trigonal MgTl₂Te₂ [P3̄m1, trigonal]; r2SCAN+rVV10; formation energy: -0.56 eV/atom
rhombohedral Co₃Te₈ [R3̄, rhombohedral]; r2SCAN+rVV10; formation energy: -0.13 eV/atom
Cs3SrBiZrTe3 [P-1]; r2SCAN; formation energy: -1.17 eV/atom
monoclinic Hf₅MgN₆ [C2/m, monoclinic]; r2SCAN; formation energy: -1.87 eV/atom
orthorhombic LaAsO [Cmcm, orthorhombic]; LDA; formation energy: -2.49 eV/atom
hexagonal Mn₃Sb [P6₃/mmc, hexagonal]; r2SCAN; formation energy: -0.03 eV/atom
rhombohedral CdAs₂Cl₂ [R3̄m, rhombohedral]; r2SCAN+D4; formation energy: -0.82 eV/atom
tetragonal ordered Sn₀.₅Ge₀.₂₅Si₀.₂₅ [I4̄2d, tetragonal]; HSE06+D3; formation energy: 0.09 eV/atom
monoclinic Ta₅Ti₃Ca₆N₁₄ [P2/m, monoclinic]; r2SCAN; formation energy: -1.52 eV/atom
tetragonal Ga₂GeAs [P4̄m2, tetragonal]; r2SCAN; formation energy: -0.14 eV/atom
monoclinic Al₂Ca₃N₄ [C2/c, monoclinic]; HSE06; formation energy: -1.16 eV/atom
tetragonal CdP₂ [I4₁22, tetragonal]; r2SCAN; formation energy: -0.18 eV/atom
monoclinic Zr₇Al₂MgN₁₁ [Cm, monoclinic]; r2SCAN; formation energy: -1.72 eV/atom
orthorhombic BeLiNaF₄ [Cmcm, orthorhombic]; r2SCAN; formation energy: -3.27 eV/atom
cubic Rh₂BeO₄ [Fd3̄m, cubic]; r2SCAN; formation energy: -1.36 eV/atom
tetragonal Be₄B [I4/m, tetragonal]; r2SCAN; formation energy: 0.32 eV/atom [lab value: Be4B (P4/nmm): formation enthalpy = -18.8 kcal/mol, or -0.163 eV/atom (298 K)]
monoclinic AlNOF₄ [Pc, monoclinic]; r2SCAN+rVV10; formation energy: -2.46 eV/atom
orthorhombic Hf₂LiN₃ [Immm, orthorhombic]; r2SCAN; formation energy: -1.78 eV/atom
orthorhombic ordered Cu₂Se₂.₅S₀.₅ [Pmmn, orthorhombic]; r2SCAN; formation energy: -0.11 eV/atom
Li16Cu32GaGe3Si12 [Im-3m]; r2SCAN; formation energy: -0.20 eV/atom
orthorhombic Ti₄N₅ [Cmcm, orthorhombic]; r2SCAN; formation energy: -1.70 eV/atom
Si2Te3 [P6122]; HSE06; formation energy: -0.15 eV/atom [lab value: Si2Te3 (P-31c): formation enthalpy = -18.3 kcal/mol (mass spectrometry of vapour)]
Be2PN3 [Cc]; r2SCAN; formation energy: -1.17 eV/atom
cubic YCa₃Se₃I [Pm3̄m, cubic]; r2SCAN+rVV10; formation energy: -1.89 eV/atom